[PBEsol] Ru2Ir, (0001)-oriented slab, parent-cubic {111} orientation, with a thickness of about 13 Å: work function = 5.30 eV
[r2SCAN] rhombohedral Na5Li3HfO6 (R3) (remark: doubtful: it includes the strain energy of another functional's geometry): energy of mixing from Li8HfO6 and Na8HfO6 in the R-3 structure = 6.130 meV/atom
[MACE-MPA-0 (machine-learned potential)] monoclinic ordered AlP0.25As0.75 (Pm): shear modulus (Hill average) = 34.66 GPa, Young's modulus (Hill average) = 91.71 GPa, highest zone-centre vibration of the computed cell = 374.7 cm⁻¹, Poisson's ratio (Hill average) = 0.323, Vickers hardness (empirical estimate) = 5.234 GPa, longitudinal speed of sound in a polycrystal = 6.328 km/s
[PET-OMat-S+D3(BJ) (machine-learned potential)] monoclinic Al2GaSe2S (Cm): bulk modulus = 32 GPa
[AM05] orthorhombic PdCoIr2Si8 (Cmmm), substitutional iron on the iridium site (Fe_Ir), 1 in every 4 substituted (remark: doubtful: it includes the strain energy of another functional's geometry): substitution energy = 0.49 eV
[PET-OMAD-S (machine-learned potential)] cubic RuRh3 (Pm-3m): shear modulus (Hill average) = 187.6 GPa, Young's modulus (Hill average) = 462.3 GPa, energy of mixing from Ru and Rh in the Fm-3m structure = 17.32 meV/atom, Poisson's ratio (Hill average) = 0.232, longitudinal speed of sound in a polycrystal = 6.517 km/s, transverse speed of sound in a polycrystal = 3.849 km/s
[PBE] cubic MnSe (Fm-3m), (001)-oriented surface, 10.5 Å thick (remark: not the ground state): density of states within about 0.2 eV of the Fermi level = 0.485 states/eV per atom, spin polarisation near the Fermi level = -2.18 %, largest spin moment on one atom = 4.482 μB
[PBE] cubic V3Al (Pm-3n): density of states within about 0.4 eV of the Fermi level = 1.397 states/eV per atom, spin polarisation near the Fermi level = -11.41 %, largest spin moment on one atom = 0.328 μB
[LDA] orthorhombic MoReS4 (Pmma), freestanding sheet, layer count 2: density of states within about 0.2 eV of the Fermi level = 0.454 states/eV per atom
[PBE] trigonal MoSi4C5 (P3m1) (remark: doubtful: the average over energy may be far from the value at the Fermi level itself, and can even change the other way): density of states within about 0.4 eV of the Fermi level = 0.224 states/eV per atom
[PBE] trigonal ordered Mg0.5Cd0.5S (P3m1), (11-20)-oriented surface, 6.2 Å thick: calculated band gap = 2.54 eV
[HSE06] cubic Cs2LiIrC6N6 (Fm-3m): calculated widest gap near the Fermi level = 6.715 eV, calculated gap between filled and empty levels = 6.715 eV
[PET-OMat-S+D3(BJ) (machine-learned potential)] β-Ge3N4 (P6_3/m): volume = 12.5 Å³/atom
[PBE] orthorhombic NbW2MoSe8 (Pmm2), neutral selenium vacancy defect (Vac_Se) (site 1 of 4), supercell size: 24 atoms, reference: pure elements (remark: doubtful: it includes the strain energy of another functional's geometry): defect formation energy = 2.90 eV
[PBEsol] orthorhombic ZrTe5 (Cmcm) (remark: doubtful: it includes the strain energy of another functional's geometry): energy of formation = -0.50 eV/atom
[PBE] hexagonal Nb4C3N (P-6m2), substitutional tungsten on the niobium site (W_Nb) (next to 6 C), doped with 12.5% tungsten: density of states within about 0.4 eV of the Fermi level = 0.595 states/eV per atom
[PBE+D3(BJ)] Ga4TeSeS2 (P3m1), Bi substituting for Te, 1 in 4 (remark: doubtful: the moment doesn't fit the electron count, so bands are partly filled on this k-mesh): net spin moment of the cell = 0.556 μB, largest spin moment on one atom = 0.102 μB
[PBE] Cu3Au-type Ni3In, (111)-oriented surface, 8.6 Å thick: mean distance to the nearest neighbour = 2.548 Å, distance between the film's outermost nuclei = 7.011 Å, shortest distance between two atoms = 2.513 Å
[HSEsol] zinc-blende InP: calculated smallest direct gap = 1.151 eV; vs experiment: band gap = 1.34 eV (zincblende, 300 K, direct)
[PBE] cubic Ti2MoAl (Fm-3m), (110)-oriented surface, 6.7 Å thick: work function = 4.47 eV
[PBE] trigonal In2NP (P3m1), (11-20)-oriented surface, 5.8 Å thick: surface energy = 0.53 J/m2
[PBEsol] cubic Ru (Fm-3m), substitutional gold atom (Au_Ru), 1 in every 27 substituted: density of states within about 0.4 eV of the Fermi level = 1.050 states/eV per atom
[PBE+D3(BJ)] monoclinic PdNb2O3S3 (Cm), freestanding sheet, 1 monolayer: cleavage energy = 0.43 J/m2
[r2SCAN+rVV10] trigonal Ge2SiC (P3m1), (11-20)-oriented surface, 7.1 Å thick: calculated smallest direct gap = 0.685 eV